1. 4H-carborundum, vacancy–Ge complex (Va_C–Ge_Si), 4H polytype, charge +1, spin 1/2, on the hexagonal site of Si and the quasi-cubic site of C, about Cs symmetry, nucleus: C with 4 Si at 1.86 to 1.89 Å, 1.86 Å from the atom with the most spin, mean of 2 alike: DD-PBE0 on HSE06 geometries isotropic ¹³C hyperfine coupling constant 14.5 MHz, b(¹³C) (where A∥ = a + 2b) 2.48 MHz, integrated spin magnetization in the atom's Voronoi volume 0.026 electrons
2. diamond (carbon), interstitial N (N_i), charge 0, spin 1/2, about C2v symmetry, nucleus: C with 1 N at 1.27 Å and 2 C at 1.42 Å, with the most spin: DD-PBE0 on HSE06 geometries isotropic ¹³C hyperfine coupling constant 82.2 MHz, b(¹³C) (where A∥ = a + 2b) 82.5 MHz, integrated spin magnetization in the atom's Voronoi volume 0.670 electrons